Calculated properties

r2SCAN+rVV10 run on hydroxylated monoclinic HfO₂(001) slab carrying 7.6 bridging OH groups per square nanometer, band of the bend of OH bonded to two Hf (the 2nd highest in wavenumber of 3 such; 3 modes per cell) at the reacting site after the step O-H* + O-MoO2Cl* → (O)2MoO2* + HCl (earlier: MoO2Cl2 binds at O-H and loses Cl as HCl), 1.1 nm² per periodic cell (remark: the product may have lower forms) finished: contrib. of named motion to band = 76 %
r2SCAN+rVV10 run on Q³ α-cristobalite SiO₂(101) surface (4.9 SiOH nm⁻²), band of the bend of OH bonded to Hf and Si (mixed with the wag of NH2 bonded to Hf and N; one mode per cell) at the reacting site after the step O-HfCl3* + N2H4 → O-HfCl2(NHNH2)* + HCl (earlier: HfCl4 binds at O-H and loses Cl as HCl), 1.6 nm² per periodic cell (remark: the product may have lower forms) finished: contrib. of named motion to band = 35 %